Within r2SCAN, Cr3Si-type Nb<sub>3</sub>Sb ((111) in-plane biaxial strain of -1%) is found to have an average DOS within approximately ±0.2 eV of the Fermi level of 0.529 states/eV per atom, a strain-induced change in total energy of 3.337 meV per atom and a mean in-plane stress σ<sub>∥</sub> (positive = tensile) of -2.971 GPa.

Within PET-MAD-S 1.6 (machine-learned potential), Sr2Hg4CdIn (space group R-3m) is found to have an average volume per atom of 26.4 Å3/atom.